{"formula": "gaseous CH3CCl3", "case": "name: 1,1,1-trichloroethane", "xc": "binary-encounter-Bethe (BEB) theory on G0W0 levels//ωB97X-D3(BJ)", "remark": "not checked against measurements", "incident electron energy at maximum ionization cross section [eV]": 71}
{"formula": "gaseous Si(iPr)F2", "case": "name: difluoro(isopropyl)silicon", "xc": "binary-encounter-Bethe (BEB) theory on G0W0 levels//ωB97X-D3(BJ)", "remark": "not checked against measurements", "incident electron energy at maximum ionization cross section [eV]": 83}
{"formula": "gaseous SbS2", "case": "name: antimony disulfide", "xc": "binary-encounter-Bethe (BEB) theory on G0W0 levels//ωB97X-D3(BJ)", "remark": "not checked against measurements", "incident electron energy at maximum ionization cross section [eV]": 54}
{"formula": "gaseous SiF2", "case": "name: silicon difluoride", "xc": "binary-encounter-Bethe (BEB) theory on G0W0 levels//ωB97X-D3(BJ)", "remark": "not checked against measurements", "incident electron energy at maximum ionization cross section [eV]": 95}
{"formula": "gaseous Si(nPr)", "case": "name: propylsilicon", "xc": "binary-encounter-Bethe (BEB) theory on G0W0 levels//ωB97X-D3(BJ)", "remark": "not checked against measurements", "incident electron energy at maximum ionization cross section [eV]": 63}
{"formula": "gaseous GeN", "case": "name: germanium mononitride", "xc": "binary-encounter-Bethe (BEB) theory on G0W0 levels//ωB97X-D3(BJ)", "remark": "not checked against measurements", "incident electron energy at maximum ionization cross section [eV]": 63}
{"formula": "gaseous 2-C5F8", "case": "name: octafluoro-2-pentyne", "xc": "binary-encounter-Bethe (BEB) theory on G0W0 levels//ωB97X-D3(BJ)", "remark": "not checked against measurements", "incident electron energy at maximum ionization cross section [eV]": 113}
{"formula": "gaseous MgF2", "case": "name: magnesium difluoride", "xc": "binary-encounter-Bethe (BEB) theory on Hartree-Fock orbitals with an ωB97M-V threshold", "remark": "not checked against measurements; its ionization threshold is unsure", "incident electron energy at maximum ionization cross section [eV]": 100}
{"formula": "gaseous AlH2(OtBu)", "case": "name: (tert-butoxo)dihydridoaluminium", "xc": "binary-encounter-Bethe (BEB) theory on G0W0 levels//ωB97X-D3(BJ)", "remark": "not checked against measurements", "incident electron energy at maximum ionization cross section [eV]": 73}
{"formula": "gaseous aniline", "xc": "binary-encounter-Bethe (BEB) theory on G0W0 levels//ωB97X-D3(BJ)", "remark": "not checked against measurements", "incident electron energy at maximum ionization cross section [eV]": 72}
{"formula": "gaseous N2H4", "case": "name: hydrazine", "xc": "binary-encounter-Bethe (BEB) theory on G0W0 levels//ωB97X-D3(BJ)", "remark": "not checked against measurements", "incident electron energy at maximum ionization cross section [eV]": 80}
{"formula": "gaseous SeMePh", "case": "name: methyl(phenyl)selenium", "xc": "binary-encounter-Bethe (BEB) theory on Hartree-Fock orbitals with an ωB97M-V threshold", "remark": "not checked against measurements", "incident electron energy at maximum ionization cross section [eV]": 70}